Calculated properties

[r2SCAN molecular dynamics] bare Cu(111) surface, one impact of a neutral 25 eV Ar atom, normal impact on a slab at 0 K, aimed 0.1 Å away from the topmost Cu, with a top Cu atom 0.10 Å off the incident axis and another Cu, 2.1 Å deep, 1.36 Å off it (remark: one trajectory, not a mean): kinetic energy of the remaining atoms at the end of the simulation (183 fs) = 5.22 eV, ΔPE at the last time step (183 fs) = 10.86 eV, energy transferred to the surrounding solid, modelled by damping, over the full 183 fs trajectory = 5.45 eV
[optB88-vdW//r2SCAN+rVV10] TiN (100), bare, tricarbonyl(2,3-dimethylbutadiene)ruthenium adsorbed on a full inhibitor layer of ethanol (bound by EtOH → C2H5O* + ½ H2; 6.7 per nm²), 1.78 nm² of surface per supercell (remark: not checked against measurements): energy of molecular adsorption, with negative values meaning bound = -0.59 eV
[r2SCAN-D4//PBE0-D3(BJ)] gas-phase reaction SiF(CH3)3 → SiF(CH2)(CH3) + CH4 (remark: not checked against measurements): reaction enthalpy at 298 K = 237.0 kJ mol⁻¹
[HSE06 hybrid DFT] Si3N4-on-silicon system with (001) substrate orientation, Si atom (bonded to 4 N at 1.70 to 1.78 Å; 3.1 Å from the defect's centre; 1.6 Å into the amorphous Si3N4 from the interface) at interstitial H (charge +1; 1.5 Å into the amorphous Si3N4 from the interface) in a stack (remark: one small model of the interface): ground-state IAO charge of Si = 1.43 e
[transition-state theory on rev-vdW-DF2//r2SCAN+rVV10] Si0.5Ge0.5(100)-(2×1), with one H on each dimer atom, reaction Ge-H* + SiH4 → Ge-SiH3* + H2, 1.22 nm² cell, gas at 10 Pa (remark: this method missed its lab check on sticking probabilities; one random arrangement of the alloy): Arrhenius activation energy referenced to the adsorbed state at 250 °C = 1.79 eV, log k (base 10, k in s⁻¹) for the surface reaction from the adsorbed state at 250 °C = -5.3, log10 of the backward rate constant (s⁻¹) at 250 °C = -9.3, lg of the reactive collision probability at the surface at 250 °C = -18.1
[scalar-relativistic r2SCAN] an isolated pair of neutral C and Hf atoms, lowest electronic state found, head-on collision, by centre-of-mass energy (remark: not checked against measurements; lacks spin-orbit coupling, which matters here): r_min at 1 eV = 1.375 Å, r_min at 3 eV = 1.327 Å, r_min at 10 eV = 1.210 Å, r_min at 30 eV = 1.045 Å, r_min at 100 eV = 0.832 Å
[transition-state theory on ωB97M-V//r2SCAN+rVV10] amorphous Al2O3 with 7.2×10¹⁴ OH/cm², reaction [C4H10O3Si]H* + MoO2Cl2 → [C4H10O3Si]MoO2Cl* + HCl at a full inhibitor layer of butyltrihydroxysilane (bound by Si(nBu)(OH)3 + OH* → SiC4H11O3* + H2O; 3.6 per nm²), 1.11 nm² surface unit cell, gas-phase pressure of 10 Pa (remark: not checked against measurements; an unconfirmed saddle; one patch of a glass that a learned potential made; the slab has a lower form; with estimated vibrations): Arrhenius activation energy referenced to the adsorbed state at 400 °C = 0.93 eV, log k (base 10, k in s⁻¹) for the surface reaction from the adsorbed state at 400 °C = 6.3, lg of the reactive collision probability at the surface at 400 °C = -4.1
[rev-vdW-DF2//r2SCAN+rVV10] β-Si3N4(0001) with mixed OH/NH termination (6.0 and 6.0 groups per nm², respectively), methoxo(methyl)bis(methylcyclopentadienyl)hafnium adsorbed, 1.50 nm² of surface per supercell (remark: not checked against measurements; the slab has a lower form): energy of molecular adsorption, with negative values meaning bound = -0.97 eV